Calculations on Mo/N-terminated β-Mo$_2$N(001) with adsorbed CH$_3$CHCH$_2$ with RPBE//rev-vdW-DF2 (remark: the same calculation in rev-vdW-DF2 missed its lab check) yield an adsorption energy (negative if bound) of -0.19 eV and a formation energy (against CH4(g) and H2(g)) of 2.85 eV.

With rev-vdW-DF2//r2SCAN+rVV10, we obtain for CH$_3$ adsorbed on the hydroxylated anatase TiO$_2$ (001) surface (4.7 terminal OH nm⁻²) (molecular adsorption, coverage 0.78 nm⁻²) (remark: not checked against measurements; a self-trapped state could be lower; the gap nearly closes, so it's sensitive to the cell and method; the real surface's reconstruction is left out) an adsorption energy (negative if bound) of -1.49 eV.